{"formula": "HfO2 (hafnia)", "sg": "Pca21", "case": "polar orthorhombic cell, lattice parameters b < c < a, [010] uniaxial tension, remaining stresses fully relaxed", "xc": "r2SCAN meta-GGA", "elastic modulus E in the small-strain limit [GPa]": 345}
{"formula": "Co (cobalt)", "sg": "Fm-3m", "case": "under uniaxial tension along [110], all other stress components relaxed", "xc": "DFT (PBEsol)", "elastic modulus E in the small-strain limit [GPa]": 327}
{"formula": "RhAl (rhodium aluminide)", "sg": "Pm-3m", "case": "under uniaxial tension along [111], all other stress components relaxed", "xc": "r2SCAN meta-GGA", "elastic modulus E in the small-strain limit [GPa]": 310}